| Compound | Space group | Method | Formation energy [eV/atom] |
|---|---|---|---|
| ZrTi3Si4 | Pmm2 | PBE | -0.5 |